Calculated properties

Calculations on Al$_{2}$InP$_{2}$N (I-4m2) with GGA-PBEsol yield a V/N of 17.6 Å^3/atom.